With WC, we obtain for trigonal Al₅GaN₅P (#156) (+3% (0001) biaxial strain, out-of-plane dimension fixed) a density of states within about 0.4 eV of the Fermi energy of 0.061 states/eV per atom.
With HSEsol, we obtain for trigonal Pt₅S₃Se₅Te₂ (#156) (biaxially strained by -2% in the (0001) plane) a density of states within about 0.4 eV of the Fermi energy of 0.125 states/eV per atom.
Calculations on monoclinic Sr₃Ca₂BaF₆ (#12) with DFT-PBEsol yield a density of states within about 0.4 eV of the Fermi energy of 0.492 states/eV per atom, a Voigt–Reuss–Hill shear modulus of 16.49 GPa, a modulus of elasticity (Hill average) of 43.60 GPa, an ω_max(Γ) of the simulation cell of 308.8 cm^-1, an energy relative to the composition-weighted average of BaSrF₂ and CaSrF₂ in their R-3m forms of 13.87 meV per atom and a Voigt-Reuss-Hill Poisson ratio ν_VRH of 0.322.
With GAM, we obtain for In4AlN3Sb2 (Cm) a density of states within about 0.4 eV of the Fermi energy of 0.222 states/eV per atom.
With rVV10, we obtain for trigonal TiSSe (#156) a density of states within about 0.4 eV of the Fermi energy of 0.531 states/eV per atom.
Calculations on tetragonal PbSnHf₄As₆ (#121) (biaxially strained by +1.6% in the (100) plane) with optB88-vdW (remark: doubtful) yield a density of states within about 0.4 eV of the Fermi energy of 0.411 states/eV per atom.
With DFT-PBEsol, we obtain for La6Sb3Se2S (C2/m) a density of states within about 0.4 eV of the Fermi energy of 0.458 states/eV per atom.
With r²SCAN+rVV10+SOC, we obtain for trigonal Pt₄HfSe₉Te (#156) (biaxially strained by +1.6% in the (0001) plane) a density of states within about 0.4 eV of the Fermi energy of 0.250 states/eV per atom, an energy relative to the unstrained structure of 5.771 meV per atom and an average in-plane normal stress (+ tensile, − compressive) of 2.542 GPa.
With vdW-DF3-opt1, we obtain for trigonal Mo₃TiS₂Se₆ (#156) (-4.5% (0001) biaxial strain, out-of-plane dimension fixed) a density of states within about 0.4 eV of the Fermi energy of 0.234 states/eV per atom.
Calculations on Zr3TiN2 (Amm2) with DFT-r2SCAN yield a density of states within about 0.4 eV of the Fermi energy of 0.485 states/eV per atom, an ω_max(Γ) of the simulation cell of 551.5 cm^-1 and an energy relative to the composition-weighted average of Zr₂N and Ti₂N in their Pnnm forms of 36.92 meV per atom.
With DFT (LDA), we obtain for hexagonal Al₃ZnZr₂ (#194) a density of states within about 0.4 eV of the Fermi energy of 0.559 states/eV per atom.
With DFT (LDA), we obtain for Y4Co4Si3Ge (I4mm) a density of states within about 0.4 eV of the Fermi energy of 0.859 states/eV per atom.
With SG4, we obtain for tetragonal Al₂PtRu (#123) a density of states within about 0.4 eV of the Fermi energy of 0.197 states/eV per atom and an energy relative to the composition-weighted average of RuAl and PtAl in their Pm-3m forms of -146.5 meV per atom.
With rMGGAC, we obtain for monoclinic Pt₃Se₄Te₂ (#12) a density of states within about 0.4 eV of the Fermi energy of 0.257 states/eV per atom.
With DFT (LDA), we obtain for orthorhombic Cu₂PtNiSr₄P₄ (#44) (biaxially strained by +2% in the (001) plane) (remark: doubtful) a density of states within about 0.4 eV of the Fermi energy of 0.331 states/eV per atom.
Calculations on monoclinic Sc₆Si₂Te₃Se (#5) with r²SCAN+SOC yield a density of states within about 0.4 eV of the Fermi energy of 0.393 states/eV per atom and an energy relative to the composition-weighted average of Sc₃SiSe₂ and Sc₃SiTe₂ in their Immm forms of 12.44 meV per atom.
Calculations on trigonal Pt₄S₃Se₂Te₃ (#156) with r²SCAN+rVV10 (remark: doubtful) yield a density of states within about 0.4 eV of the Fermi energy of 0.446 states/eV per atom.
With BEEF-vdW, we obtain for monoclinic In₂Zn₂SrBa (#8) a density of states within about 0.4 eV of the Fermi energy of 0.611 states/eV per atom and an energy relative to the composition-weighted average of BaZnIn and SrZnIn in their C2/m forms of 5.086 meV per atom.
With WC, we obtain for FeB-type hafnium monosilicide (#62) a density of states within about 0.4 eV of the Fermi energy of 0.267 states/eV per atom.
With DFT-r2SCAN, we obtain for AlNb2Mo3 (P2/m) a density of states within about 0.4 eV of the Fermi energy of 0.791 states/eV per atom.
Calculations on rhombohedral V₂Ta₃TiN₆ (#155) with DFT-HSE06 yield a density of states within about 0.4 eV of the Fermi energy of 0.250 states/eV per atom.
Calculations on tetragonal Al₂PN (#123) with DFT-PBEsol yield a density of states within about 0.4 eV of the Fermi energy of 0.183 states/eV per atom and an ω_max(Γ) of the simulation cell of 544.3 cm^-1.
Calculations on orthorhombic Zn₃Pd₃Mg₅Y (#44) with DFT-r2SCAN yield a density of states within about 0.4 eV of the Fermi energy of 0.370 states/eV per atom.
Calculations on Y6NiPdAg4 (C2/m) with DFT-HSE06 yield a density of states within about 0.4 eV of the Fermi energy of 0.562 states/eV per atom.
With mBEEF, we obtain for trigonal Ga₂AlPt₉ (#164) a density of states within about 0.4 eV of the Fermi energy of 0.504 states/eV per atom and an energy relative to the composition-weighted average of Pt₃Al and Pt₃Ga in their Pm-3m forms of 1.167 meV per atom.
With DFT-PBEsol, we obtain for monoclinic SnPd₂Mg₂Sr₂Ge₃ (#5) a density of states within about 0.4 eV of the Fermi energy of 0.400 states/eV per atom, a Voigt–Reuss–Hill shear modulus of 35.17 GPa, a modulus of elasticity (Hill average) of 89.93 GPa, an ω_max(Γ) of the simulation cell of 287.5 cm^-1, an energy relative to the composition-weighted average of SrMgPdGe₂ and SrMgPdSn₂ in their I-4m2 forms of 5.153 meV per atom and a Voigt-Reuss-Hill Poisson ratio ν_VRH of 0.279.
With DFT-r2SCAN, we obtain for Rh6ZnGaSn4 (P6/mmm) (on the lattice of Co6ZnGaSn4) a density of states within about 0.4 eV of the Fermi energy of 0.600 states/eV per atom.
With DFT-HSE06, we obtain for monoclinic ordered Zr₀.₅Ti₀.₅N (#12) a density of states within about 0.4 eV of the Fermi energy of 0.347 states/eV per atom and an ω_max(Γ) of the simulation cell of 630.8 cm^-1.
With WC, we obtain for cubic In₃MgO (#221) a density of states within about 0.4 eV of the Fermi energy of 0.468 states/eV per atom.
With DFT-HSE06, we obtain for CuAl2-type dichromium boride a density of states within about 0.4 eV of the Fermi energy of 0.436 states/eV per atom.
Calculations on rhombohedral Pt₂CoTi₃Ge₃ (#155) with DFT-HSE06 yield a density of states within about 0.4 eV of the Fermi energy of 0.391 states/eV per atom, a Voigt–Reuss–Hill shear modulus of 86.75 GPa, a modulus of elasticity (Hill average) of 225.9 GPa, an ω_max(Γ) of the simulation cell of 285.1 cm^-1, a Voigt-Reuss-Hill Poisson ratio ν_VRH of 0.302 and a polycrystalline longitudinal sound velocity of 5.448 km/s.
Calculations on Ge2Si3C2 (R3m) with GFN1-xTB (tight binding) yield a density of states within about 0.4 eV of the Fermi energy of 0.134 states/eV per atom.